Calculated properties

HSE06 predicts that H6N4NiO4 (No. 12) (at 6 GPa) has an optical absorption threshold at 10 per micron of 3.792 eV, a reflectance (589 nm) of 11.30 %, a refractive index at 589 nm of 2.013, an extinction coefficient at 589 nm of 0.000, a refractive index at 193 nm of 1.603 and an extinction coefficient at 193 nm of 0.774.
MN15-L gives Ag3AlGa2S6 (No. 159) an optical absorption threshold at 10 per micron of 2.904 eV, a reflectance (589 nm) of 24.93 %, a refractive index at 589 nm of 2.994, an extinction coefficient at 589 nm of 0.008, a refractive index at 193 nm of 2.479 and an extinction coefficient at 193 nm of 1.698.
HSE06 predicts that Al3BNP3 (No. 8) (+2% biaxial strain in the (010) plane, other dimensions held) has an optical absorption threshold at 10 per micron of 3.076 eV, a reflectance (589 nm) of 26.67 %, a refractive index at 589 nm of 3.134, an extinction coefficient at 589 nm of 0.081, a refractive index at 193 nm of 2.433 and an extinction coefficient at 193 nm of 2.709.
SOGGA predicts that MgS2Sn (No. 129) (remark: doubtful) has an optical absorption threshold at 10 per micron of 1.377 eV and an extinction coefficient at 589 nm of 1.050.
SCAN gives BiCl6MgRb (No. 149) an optical absorption threshold at 10 per micron of 4.373 eV, a reflectance (589 nm) of 9.447 %, a refractive index at 589 nm of 1.887, an extinction coefficient at 589 nm of 0.000, a refractive index at 193 nm of 0.935 and an extinction coefficient at 193 nm of 0.950.
M11 gives MgTe (Fm-3m) an optical absorption threshold at 10 per micron of 8.120 eV, a reflectance (589 nm) of 12.89 %, a refractive index at 589 nm of 2.120, an extinction coefficient at 589 nm of 0.000, a refractive index at 193 nm of 2.545 and an extinction coefficient at 193 nm of 0.000.
r²SCAN predicts that magnesium boronitride (Mg3BN3) (No. 123) (-1% biaxial strain in the (001) plane) has an optical absorption threshold at 10 per micron of 3.845 eV, a reflectance (589 nm) of 13.55 %, a refractive index at 589 nm of 2.156, an extinction coefficient at 589 nm of 0.128, a refractive index at 193 nm of 2.310 and an extinction coefficient at 193 nm of 0.717.
r²SCAN predicts that P4Sn3 (No. 215) has an optical absorption threshold at 10 per micron of 1.791 eV, a reflectance (589 nm) of 40.98 %, a refractive index at 589 nm of 4.340, an extinction coefficient at 589 nm of 0.949, a refractive index at 193 nm of 1.255 and an extinction coefficient at 193 nm of 2.573.
B3LYP predicts that caesium lead triiodide (CsPbI3) (No. 63) (+1.6% biaxial strain in the (001) plane, other dimensions held) has an optical absorption threshold at 10 per micron of 3.724 eV, a reflectance (589 nm) of 13.83 %, a refractive index at 589 nm of 2.184, an extinction coefficient at 589 nm of 0.000, a refractive index at 193 nm of 1.050 and an extinction coefficient at 193 nm of 0.922. Measurements on unstrained CsPbI3 (phase not stated) find a refractive index of 2.46 (at 435 nm).
DD-PBE0 gives Cd3HgS4 (Amm2) (+1.5% biaxial strain in the (010) plane) an optical absorption threshold at 10 per micron of 2.848 eV, a reflectance (589 nm) of 19.28 %, a refractive index at 589 nm of 2.513, an extinction coefficient at 589 nm of 0.335, a refractive index at 193 nm of 2.094 and an extinction coefficient at 193 nm of 1.324.
GW (G0W0 from PBEsol) gives Ag2HgSiS4 (Pmn21) (-3% biaxial strain in the (001) plane) an optical absorption threshold at 10 per micron of 2.756 eV, a reflectance (589 nm) of 23.32 %, a refractive index at 589 nm of 2.861, an extinction coefficient at 589 nm of 0.127, a refractive index at 193 nm of 2.340 and an extinction coefficient at 193 nm of 1.573.
HSEsol predicts that Ba2SnO2Te2 (P21/m) has an optical absorption threshold at 10 per micron of 3.156 eV, a reflectance (589 nm) of 16.76 %, a refractive index at 589 nm of 2.386, an extinction coefficient at 589 nm of 0.006, a refractive index at 193 nm of 1.686 and an extinction coefficient at 193 nm of 1.602.
LDA predicts that BiNa2S2ScSe2 (No. 10) (+1.5% biaxial strain in the (001) plane) has an optical absorption threshold at 10 per micron of 2.194 eV, a reflectance (589 nm) of 37.32 %, a refractive index at 589 nm of 4.122, an extinction coefficient at 589 nm of 0.260, a refractive index at 193 nm of 1.152 and an extinction coefficient at 193 nm of 1.240.
PBEsol gives AlBi2IS4 (No. 12) (+1% biaxial strain in the (001) plane) an optical absorption threshold at 10 per micron of 2.253 eV, a reflectance (589 nm) of 38.06 %, a refractive index at 589 nm of 4.202, an extinction coefficient at 589 nm of 0.273, a refractive index at 193 nm of 1.582 and an extinction coefficient at 193 nm of 1.367.
HSE06 gives Cl6CoTi (No. 148) (on the lattice of MnTiCl6) an optical absorption threshold at 10 per micron of 3.214 eV, a reflectance (589 nm) of 14.86 %, a refractive index at 589 nm of 2.255, an extinction coefficient at 589 nm of 0.000, a refractive index at 193 nm of 1.601 and an extinction coefficient at 193 nm of 0.546.
HSE06 predicts that Br6RbV (No. 216) has an optical absorption threshold at 10 per micron of 1.803 eV, a reflectance (589 nm) of 30.35 %, a refractive index at 589 nm of 2.167, an extinction coefficient at 589 nm of 1.554, a refractive index at 193 nm of 0.993 and an extinction coefficient at 193 nm of 0.945.
HSE06 predicts that CdN3VZn (No. 8) (on the lattice of ZnCdTaN3) has an optical absorption threshold at 10 per micron of 2.888 eV, a reflectance (589 nm) of 24.94 %, a refractive index at 589 nm of 2.995, an extinction coefficient at 589 nm of 0.000, a refractive index at 193 nm of 2.019 and an extinction coefficient at 193 nm of 1.779.
mTASK predicts that Ca6N6OW2 (No. 148) (at 9 GPa) has an optical absorption threshold at 10 per micron of 2.881 eV, a reflectance (589 nm) of 18.29 %, a refractive index at 589 nm of 2.494, an extinction coefficient at 589 nm of 0.000, a refractive index at 193 nm of 2.267 and an extinction coefficient at 193 nm of 1.143.
DD-RSH-CAM predicts that BeO (P42/mnm) (+1% biaxial strain in the (100) plane) has an optical absorption threshold at 10 per micron of 11.72 eV, a reflectance (589 nm) of 4.881 %, a refractive index at 589 nm of 1.567, an extinction coefficient at 589 nm of 0.000, a refractive index at 193 nm of 1.629 and an extinction coefficient at 193 nm of 0.000. Measurements on unstrained BeO (bromellite, P63mc) find a refractive index of 1.728 (single crystal, birefringent).
HSE06 predicts that AgAuK2Te2 (No. 12) has an optical absorption threshold at 10 per micron of 2.426 eV, a reflectance (589 nm) of 23.28 %, a refractive index at 589 nm of 2.865, an extinction coefficient at 589 nm of 0.030, a refractive index at 193 nm of 1.380 and an extinction coefficient at 193 nm of 1.599.
PBEsol predicts that AgF3Li2 (No. 164) (at 1.5 GPa) has an optical absorption threshold at 10 per micron of 3.704 eV, a reflectance (589 nm) of 9.645 %, a refractive index at 589 nm of 1.901, an extinction coefficient at 589 nm of 0.000, a refractive index at 193 nm of 1.298 and an extinction coefficient at 193 nm of 0.616.
r²SCAN gives YbI2 (Pnnm) (+3.6% shear strain between [001] and [100]) an optical absorption threshold at 10 per micron of 5.010 eV, a reflectance (589 nm) of 11.69 %, a refractive index at 589 nm of 2.039, an extinction coefficient at 589 nm of 0.000, a refractive index at 193 nm of 2.567 and an extinction coefficient at 193 nm of 1.473.
PBEsol predicts that Ga3Al5PAs7 (Pm) has an optical absorption threshold at 10 per micron of 2.256 eV, a reflectance (589 nm) of 36.88 %, a refractive index at 589 nm of 4.069, an extinction coefficient at 589 nm of 0.297, a refractive index at 193 nm of 1.144 and an extinction coefficient at 193 nm of 2.605.
r²SCAN gives IrAsTe (Pca21) an optical absorption threshold at 10 per micron of 1.918 eV, a reflectance (589 nm) of 47.81 %, a refractive index at 589 nm of 5.357, an extinction coefficient at 589 nm of 0.800, a refractive index at 193 nm of 1.596 and an extinction coefficient at 193 nm of 2.647.
SOGGA11 predicts that diantimony trisulfide (Sb2S3) (No. 11) has an optical absorption threshold at 10 per micron of 1.389 eV, a reflectance (589 nm) of 50.30 %, a refractive index at 589 nm of 4.655, an extinction coefficient at 589 nm of 2.343, a refractive index at 193 nm of 1.415 and an extinction coefficient at 193 nm of 1.909. Experiment gives Sb2S3 (amorphous) a refractive index of 2.943 (at 800 nm, ellipsometry).
TPSS predicts that trilead tetraoxide (Pb3O4) (No. 55) has an optical absorption threshold at 10 per micron of 2.429 eV, a reflectance (589 nm) of 25.04 %, a refractive index at 589 nm of 2.973, an extinction coefficient at 589 nm of 0.284, a refractive index at 193 nm of 1.844 and an extinction coefficient at 193 nm of 1.828. In the lab, Pb3O4 (minium, P42/mbc) shows a refractive index of 2.4 (at 589 nm).
r2SCAN-L predicts that barium metasilicate (BaSiO3) (No. 19) has an optical absorption threshold at 10 per micron of 6.165 eV, a reflectance (589 nm) of 7.549 %, a refractive index at 589 nm of 1.758, an extinction coefficient at 589 nm of 0.000, a refractive index at 193 nm of 2.269 and an extinction coefficient at 193 nm of 0.258. Experimentally, it has a refractive index of 1.67.
HSE06 gives monoclinic nickel tungsten oxide (-1% biaxial strain in the (010) plane) an optical absorption threshold at 10 per micron of 4.506 eV, a reflectance (589 nm) of 16.51 %, a refractive index at 589 nm of 2.369, an extinction coefficient at 589 nm of 0.000, a refractive index at 193 nm of 2.305 and an extinction coefficient at 193 nm of 1.360.
PBEsol gives Bi2O6Te (No. 64) an optical absorption threshold at 10 per micron of 2.599 eV, a reflectance (589 nm) of 22.80 %, a refractive index at 589 nm of 2.827, an extinction coefficient at 589 nm of 0.059, a refractive index at 193 nm of 2.569 and an extinction coefficient at 193 nm of 1.415.
LDA predicts that Al8As7Sb (R3) has an optical absorption threshold at 10 per micron of 1.671 eV, a reflectance (589 nm) of 45.79 %, a refractive index at 589 nm of 4.828, an extinction coefficient at 589 nm of 1.288, a refractive index at 193 nm of 0.964 and an extinction coefficient at 193 nm of 2.657.
PBEsol predicts that CdMg2O4Zn (No. 12) (on the lattice of Mg2ZnGeO4) has an optical absorption threshold at 10 per micron of 3.211 eV, a reflectance (589 nm) of 14.93 %, a refractive index at 589 nm of 2.259, an extinction coefficient at 589 nm of 0.003, a refractive index at 193 nm of 2.049 and an extinction coefficient at 193 nm of 0.700.
MGGAC gives Pb2Hf2ZrO8 (C2/m) (at 20 GPa) an optical absorption threshold at 10 per micron of 3.984 eV, a reflectance (589 nm) of 15.32 %, a refractive index at 589 nm of 2.287, an extinction coefficient at 589 nm of 0.000, a refractive index at 193 nm of 2.711 and an extinction coefficient at 193 nm of 0.849.